| compound | symmetry | theory | E_form [eV per atom] |
|---|---|---|---|
| WB4 | Immm | DFT-r2SCAN | -0.12 |
| O6 Pb2 Sn1 Ti1 | No. 160 | DFT-PBEsol | -1.95 |
| As1 Cu1 Li2 | No. 225 | DFT (LDA) | -0.35 |
| Hf1 N4 Si1 Zr2 | No. 25 | SevenNet-l3i5 (machine-learned potential) | -1.17 |